Calculated properties

[PBEsol] GeTiO3 in No. 221: calculated minimum direct band gap = 2.086 eV
[PBE] Sc2InN3 in No. 71 (remark: without LO-TO splitting): maximum zone-center phonon frequency (no LO-TO splitting) = 532 1/cm